DFT results

DFT (r2SCAN) gives antiperovskite SnSc3C a ρ(300 K) of 25.5 micro-ohm cm.
DFT (r2SCAN) predicts that Al3Cu2 (space group P-3m1) has a ρ(300 K) of 6.6 micro-ohm cm.
DFT (r2SCAN) predicts that InPd3Mg3 (space group R-3m) has a ρ(300 K) of 13.0 micro-ohm cm.
DFT (PBEsol) gives ZrTa3B4 (space group Pmm2) a ρ(300 K) of 14.7 micro-ohm cm.
DFT (r2SCAN) predicts that Mo7Nb (space group Cmmm) has a ρ(300 K) of 5.1 micro-ohm cm.
DFT (PBEsol) gives CoY2Ge3 (space group Cm) a ρ(300 K) of 80.6 micro-ohm cm.
DFT (PBEsol) gives B2 LiPd a ρ(300 K) of 3.4 micro-ohm cm.
DFT (r2SCAN) gives Mo2ZrHfSi2 (space group Cm) (constrained to the HfZrTa2Si2 lattice) a ρ(300 K) of 60.1 micro-ohm cm.
DFT (r2SCAN) predicts that Mg6ZnGa (space group Pm-3) has a ρ(300 K) of 16.5 micro-ohm cm.
DFT (PBEsol) predicts that NbTa2TiC4 (space group Pmm2) has a ρ(300 K) of 17.1 micro-ohm cm.
DFT (PBEsol) predicts that PtAu7 (space group Fm-3m) has a ρ(300 K) of 3.6 micro-ohm cm.
DFT (r2SCAN) gives PtB (space group P4/nmm) (remark: doubtful) a ρ(300 K) of 16.4 micro-ohm cm.